Simulation summary

[HSE06] Hf2CoIn (space group No. 123), AFM stacking of FM (001) layers (remark: doubtful: it includes the strain energy of another functional's geometry): E − E(FM start) = 8.02 meV per Co atom
[LDA] Co6Sn5Al (space group No. 65), spin polarisation off (remark: doubtful: it includes the strain energy of another functional's geometry): E − E(FM start) = -7.31 meV per Co atom
[PBEsol] CoSnF6 (space group No. 87), AFM stacking of FM (101) layers (remark: doubtful: the cells may differ in a second way, such as a distortion that only some of them made, so their differences needn't come from the stated change): E − E(FM start) = -231.3 meV per Co atom
[r2SCAN] CoGaB2O6 (space group No. 148), AFM stacking of FM (0001) layers (remark: doubtful: it includes the strain energy of another functional's geometry): E − E(FM start) = 363.8 meV per Co atom
[WC] Co6N (space group No. 162), spin polarisation off (remark: doubtful: it includes the strain energy of another functional's geometry): E − E(FM start) = 127.0 meV per Co atom